DFT results

Cd₃Sc₂O₆ [#160] by LDA -> electron effective mass m* 0.27 m_0
Sr₂SbCl [#156] by r2SCAN -> electron effective mass m* 0.34 m_0
ordered SrHf₀.₅Zr₀.₅O₃ [#38] by r2SCAN -> electron effective mass m* 0.57 m_0
ordered Cs₀.₂₅K₀.₇₅Cl [#166], -0.8% uniaxial strain along [11-20] by PBE -> electron effective mass m* 0.45 m_0
GeSi₂N₄ [#6] by PBE+D3 -> electron effective mass m* 0.44 m_0
AlB₄N₅ [#160], +2% biaxial strain in the (10-10) plane, other dimensions held by GFN1-xTB (tight binding) -> electron effective mass m* 2.48 m_0
SnGe₄Si₇ [#8], +0.75% uniaxial strain along [010] by PBE (remark: doubtful) -> electron effective mass m* 0.13 m_0
InGa₂N₃ [#119], +2% uniaxial strain along [001] by r2SCAN -> electron effective mass m* 0.11 m_0
InScN2 [P4/mmm] by PBEsol -> electron effective mass m* 0.09 m_0
lithium metagermanate [#36], -0.5% biaxial strain in the (010) plane by PBE+D3(BJ) -> electron effective mass m* 0.53 m_0
KLaZr₂O₆ [#225] by PBE (remark: doubtful) -> electron effective mass m* 2.96 m_0
Ga₂AlN₃ [#186] by LDA -> electron effective mass m* 0.22 m_0
CdSnMgO₃ [#25] by r2SCAN -> electron effective mass m* 0.40 m_0
ordered Sn₀.₅Ge₀.₂₅Si₀.₂₅O₂ [#10] by revPBE+D3(BJ) -> electron effective mass m* 0.20 m_0
ordered PbS₀.₂Se₀.₄Te₀.₄ [#160], +1.2% biaxial strain in the (0001) plane by PBEsol -> electron effective mass m* 0.12 m_0
Ca₃SiSe [#74], -1% biaxial strain in the (001) plane by r2SCAN -> electron effective mass m* 0.56 m_0
HfGeSi₂O₈ [#119] by LDA -> electron effective mass m* 0.36 m_0
hafnium(IV) silicate [#109], at 15 GPa by PBE -> electron effective mass m* 1.42 m_0
KH₂PO₃Te [#8], +1.2% uniaxial strain along [010] by SCAN -> electron effective mass m* 0.65 m_0
wurtzite cadmium(II) telluride [#186] by PBEsol -> electron effective mass m* 0.06 m_0 [experimental value: CdTe (F-43m): electron mass 0.11 m_e (298 K)]
B1 silver monobromide by PBEsol -> electron effective mass m* 0.18 m_0 [experimental value: electron mass 0.29 m_e (polaron)]
ordered Cd₀.₅Zn₀.₅BrI [#25] by PBE+D3(BJ) -> electron effective mass m* 0.26 m_0
ordered Mg₀.₅Zn₀.₅S₀.₅Se₀.₅ [#25], -1% uniaxial strain along [001] by GLLB-SC -> electron effective mass m* 0.22 m_0
MgZn2O3 [Cm] by PBE -> electron effective mass m* 0.22 m_0
Bi₂InSbSe₆, ultrathin sheet by PBEsol -> electron effective mass m* 0.15 m_0
ordered GaAs₀.₇₅P₀.₂₅ [#8] by LDA -> electron effective mass m* 0.06 m_0 [experimental value: GaAs0.75P0.25 (alloy, F-43m): electron mass 0.15 m_e (5.7e+18 carriers per cm³, 300 K, n-type, reflectivity and Faraday rotation)]
Al₃Se₂S, ultrathin sheet by r2SCAN+D3(BJ) (remark: doubtful) -> electron effective mass m* 0.52 m_0
GeHfO₄ [#4] by PBE -> electron effective mass m* 0.74 m_0
Li2TaNbO6 [R3], +1.5% shear strain between [11-20] and [0001] by PBE -> electron effective mass m* 1.20 m_0
willemite-II trisilicon tetranitride, +2.4% biaxial strain in the (111) plane, other dimensions held by PBEsol -> electron effective mass m* 0.74 m_0 [experimental value: Si3N4 (amorphous): electron mass 0.5 m_e (film, approximate value)]
ordered Ge₀.₇Si₀.₃ [#160] by rSCAN -> electron effective mass m* 0.23 m_0
CaZn₃Te₄ [#38] by PBEsol+D3 -> electron effective mass m* 0.11 m_0